Computed values

PBE+D3(BJ) run on BiSb₃Te₆ in Pm finished: average layer-to-layer distance = 9.995 angstrom
PBE+D3(BJ) run on S₂Se₄Sn₃ in Cm finished: average layer-to-layer distance = 5.947 angstrom
PBE+D3(BJ) run on ordered WS₁.₅Se₀.₅ in Cm finished: average layer-to-layer distance = 6.161 angstrom
PBE+D3(BJ) run on Bi2SbAsSeTe5 in Pm finished: average layer-to-layer distance = 9.855 angstrom
PBE+D3(BJ) run on HfSnSe4 in P2/m finished: average layer-to-layer distance = 6.021 angstrom
PBE+D3(BJ) run on Nb₂PdS₃Se₃ in Cm finished: average layer-to-layer distance = 5.898 angstrom
PBE+D3(BJ) run on NbSSe in Pm finished: average layer-to-layer distance = 6.055 angstrom
PBE+D3(BJ) run on ordered BiSbS₀.₅Te₂.₅ in Pm finished: average layer-to-layer distance = 9.978 angstrom
r²SCAN+D3(BJ) run on S₃Se₂TeW₃ in Cm finished: average layer-to-layer distance = 6.501 angstrom
PBE+D3(BJ) run on Hf₂S₅SeTa in Cm finished: average layer-to-layer distance = 5.839 angstrom
rev-vdW-DF2 run on Cl₆CoIr in C2 finished: average layer-to-layer distance = 5.595 angstrom
rev-vdW-DF2 run on WMoO6 in Pm finished: average layer-to-layer distance = 7.089 angstrom
r²SCAN+D3(BJ) run on PtSe₂Te₂Ti in Cm finished: average layer-to-layer distance = 6.123 angstrom
r²SCAN+D3(BJ) run on monoclinic arsenic selenide finished: average layer-to-layer distance = 4.998 angstrom
PBE+D3(BJ) run on SSb₂Te₂ in C2/m finished: average layer-to-layer distance = 8.995 angstrom
PBE+D3(BJ) run on Bi₂InSbTe₆ in Pm finished: average layer-to-layer distance = 9.982 angstrom
PBE+D3(BJ) run on MoReS4 in C2/m finished: average layer-to-layer distance = 6.031 angstrom
rev-vdW-DF2 run on MnP2SnS6 in C2 finished: average layer-to-layer distance = 6.472 angstrom
PBE+D3(BJ) run on PtS₂Se₂Sn in Pm finished: average layer-to-layer distance = 5.351 angstrom
PBE+D3(BJ) run on S₂Se₂SnTi in C2/m finished: average layer-to-layer distance = 5.745 angstrom
PBE+D3(BJ) run on ordered TiCl₁.₅Br₁.₅ in Cm finished: average layer-to-layer distance = 6.146 angstrom
r²SCAN+D3(BJ) run on ThTe2I2 in C2/m finished: average layer-to-layer distance = 7.290 angstrom
r²SCAN+D3(BJ) run on ordered Sb₂S₀.₅SeTe₁.₅ in Cm finished: average layer-to-layer distance = 9.956 angstrom
PBE+D3(BJ) run on In2Sb2Se3Te3 in Cm finished: average layer-to-layer distance = 9.562 angstrom
r²SCAN+D3(BJ) run on ordered WS₀.₅Se₁.₅ in C2/m finished: average layer-to-layer distance = 6.480 angstrom
PBE+D3(BJ) run on SSeSn in Pm finished: average layer-to-layer distance = 5.912 angstrom
r²SCAN+D3(BJ) run on MoSSe in Cm finished: average layer-to-layer distance = 6.343 angstrom
PBE+D3(BJ) run on ordered Zr₀.₅Ti₀.₅Se₂ in P2/m finished: average layer-to-layer distance = 5.930 angstrom
PBE+D3(BJ) run on ordered Hf₀.₅Zr₀.₅SeTe in C2/m finished: average layer-to-layer distance = 6.418 angstrom
rev-vdW-DF2 run on S₄Se₂W₃ in Cm finished: average layer-to-layer distance = 6.322 angstrom
r²SCAN+D3(BJ) run on AsCl₂PSn₂ in Pm finished: average layer-to-layer distance = 6.388 angstrom
PBE+D3(BJ) run on Hf3S4Se2 in C2/m finished: average layer-to-layer distance = 5.910 angstrom